DFT results

We ran HSE06 hybrid DFT on a vacancy of O in θ-Al2O3 [C2/m] (on the O site with 3 Al neighbours at a mean 1.79 Å, net spin 0 μB at charge 0 and 1 μB at charge -1) (remark: from an extrapolated curve; such barriers missed their lab check, and real ones can be far lower) and found that its ΔE$_b$ for e⁻ capture (Marcus), initial charge state 0 is 0.26 eV.